DFT results

crystal	space group	case	functional	result
chalcopyrite ZnSiP2	-	(110) facet	the study of adsorption in HSE06+D4 (starting from r2SCAN's structures)	HSE06-D4 adsorption energy of CO -0.46 eV
Bi2Ge2Se5	P-3m1, no. 164	(0001) facet	the study of adsorption in HSE06+D4 (starting from r2SCAN's structures)	HSE06-D4 adsorption energy of CO -0.13 eV
VW	Cmmm, no. 65	(001) facet	the study of adsorption in HSE06+D4 (starting from r2SCAN's structures)	HSE06-D4 adsorption energy of CO -3.92 eV
orthorhombic YVO3	-	(121) facet	the study of adsorption in HSE06+D4 (starting from r2SCAN's structures)	HSE06-D4 adsorption energy of CO -0.81 eV; HSE06-D4 adsorption energy of H2O -1.27 eV; CO adsorption energy minus H2O adsorption energy using HSE06 with Grimme's D4 dispersion correction 0.45 eV